- atomic Cl adsorbed on AlN(0001), with NH2 on three in four of the top Al atoms and NH3 on the rest, coverage 1.00 per nm²: r²SCAN+rVV10 (remark: the slab has an unscreened polarization field) shortest bond from adsorbate Cl to surface N 2.51 Å, shortest hydrogen bond (N-H···Cl, from the surface's H to the acceptor) 2.20 Å
- Cl2 on β-Si3N4(0001) with surface coverages of 6.0 NH2/nm² and 6.0 NH/nm², coverage 0.67 per nm², intact: r²SCAN+rVV10 shortest bond from adsorbate Cl to surface N 2.21 Å, shortest hydrogen bond (N-H···Cl, from the surface's H to the acceptor) 2.42 Å, largest change in Cl-Cl bond length on adsorption 0.215 Å